{"compound": "GeZnO2", "space_group": "P4mm", "method": "rev-vdW-DF2", "CBM effective mass [m0]": 0.73}
{"compound": "MgCd₂ZnS₄", "space_group": "#6", "method": "r2SCAN+D4", "CBM effective mass [m0]": 0.21}
{"compound": "Ge2SSe", "space_group": "R-3m", "method": "TASK", "remark": "doubtful: the gap is so narrow that the bands may be inverted", "CBM effective mass [m0]": 0.12}
{"compound": "lanthanum scandium oxide (LaScO₃)", "space_group": "#140", "method": "PBE", "CBM effective mass [m0]": 0.89}
{"compound": "8H-carborundum", "method": "PBEsol", "CBM effective mass [m0]": 0.37, "observed": "SiC (α, wurtzite, P63mc): electron mass 0.6 m_e"}
{"compound": "Ca₃SrNb₂O₉", "space_group": "#164", "method": "PBEsol", "CBM effective mass [m0]": 0.72}
{"compound": "K₄HgAs₂", "space_group": "#166", "method": "PBE+D3", "CBM effective mass [m0]": 0.25}
{"compound": "lithium tetrathiophosphate (Li₃PS₄)", "space_group": "#121", "system": "+1.5% biaxial strain in the (110) plane", "method": "PBE", "remark": "doubtful", "CBM effective mass [m0]": 1.10}
{"compound": "thallium bismuth diselenide (TlBiSe₂)", "space_group": "#166", "method": "PW91", "remark": "doubtful: the gap is so narrow that the bands may be inverted", "CBM effective mass [m0]": 0.11}
{"compound": "Al₂PAs", "space_group": "#160", "method": "PBE+SOC", "CBM effective mass [m0]": 0.32}
{"compound": "Pb₂SnTiO₆", "space_group": "#44", "method": "PBEsol", "remark": "doubtful", "CBM effective mass [m0]": 0.38}
{"compound": "BaCdOSe", "space_group": "#63", "method": "LDA", "CBM effective mass [m0]": 0.15}
{"compound": "MoWSSe₃", "space_group": "#156", "system": "-3% uniaxial strain along [0001]", "method": "rev-vdW-DF2", "remark": "doubtful", "CBM effective mass [m0]": 0.74}
{"compound": "Sr₃Hf₂SnO₉", "space_group": "#123", "system": "at 7.5 GPa", "method": "PBE", "CBM effective mass [m0]": 0.43}
{"compound": "cuprite red copper oxide", "method": "GLLB-SC", "CBM effective mass [m0]": 0.76, "observed": "electron mass 0.96 m_e"}
{"compound": "YIn₂GaO₆", "space_group": "#146", "method": "PBE", "CBM effective mass [m0]": 0.25}
{"compound": "Sn5MgO6", "space_group": "P4mm", "system": "+2.25% biaxial strain in the (001) plane, other dimensions held", "method": "SCAN", "CBM effective mass [m0]": 0.40}
{"compound": "Mg₂SnSiO₆", "space_group": "#8", "method": "PBE", "CBM effective mass [m0]": 0.33}
{"compound": "Ba₂Al₄AsP₃", "space_group": "#4", "system": "-0.5% uniaxial strain along [100]", "method": "PBE", "remark": "doubtful: the k-points may have missed a band edge, or a crossing of bands", "CBM effective mass [m0]": 0.59}
{"compound": "anatase TiO2", "space_group": "I41/amd", "system": "-0.5% biaxial strain in the (110) plane", "method": "GFN1-xTB (tight binding)", "remark": "doubtful", "CBM effective mass [m0]": 1.03, "observed": "unstrained TiO2 (anatase, I41/amd): electron mass 1 m_e (smallest effective mass, slightly oxygen-deficient)"}
{"compound": "α-caustic soda", "system": "+5.4% shear strain between [100] and [010]", "method": "PBE", "CBM effective mass [m0]": 0.49}
{"compound": "matlockite-type SrFBr", "space_group": "P4/nmm", "system": "-2% uniaxial strain along [110]", "method": "PBE", "CBM effective mass [m0]": 0.33}
{"compound": "YLaAl₂O₆", "space_group": "#164", "method": "revPBE", "CBM effective mass [m0]": 0.41}
{"compound": "SnScSbTe₄", "system": "atomically thin sheet", "method": "PBE", "CBM effective mass [m0]": 0.21}